Calculated properties

* Rh2WO6 [P42/mnm]: r2SCAN+U bulk modulus B0 257 GPa
* HfSnSe4 [P2/c, monoclinic]: r2SCAN+rVV10 calculated minimum direct band gap 0.45 eV
* VO2 [Pbca]: r2SCAN+U energy advantage of parallel spin alignment over the best alternative arrangement 16 meV per magnetic atom
* α-NaVO2: r2SCAN+U elastic shear modulus 83 GPa, elastic modulus (E) 205 GPa
* Ga4(O2)F10 [C2/m], (111) surface: r2SCAN+rVV10 (remark: may be polar) E_surf 0.84 J/m²
* Rb2Si4O9 [P2_1/m, monoclinic]: r²SCAN ΔEf -2.82 eV per atom; vs expt.: Rb2Si4O9 (phase not stated): formation enthalpy -1030 kcal/mol (298 K)
* Li2PdH3 [Immm, orthorhombic]: isotropic Eliashberg theory in PBEsol superconducting critical temperature Tc from the isotropic Eliashberg equations 11.3 K
* Sc2GeSe2 [P4/nmm, tetragonal], spin-orbit: if heavy: r²SCAN phonon-limited resistivity along the most conductive direction at room temperature 14.46 μΩ-cm, maximum-to-minimum directional resistivity ratio 695.44, phonon contribution to the resistivity at 77 K from Ziman's formula with the r2SCAN functional and any spin-orbit coupling (SOC) correction 3.24 μΩ-cm, r2SCAN phonon-limited temperature coefficient of resistivity α at room temperature with any correction for spin-orbit coupling 0.365 % per K, τ_Drude (300 K, r2SCAN, SOC-corrected where applicable) 12.6 fs, plasma frequency ωp (r²SCAN, with any spin-orbit correction) 4.24 eV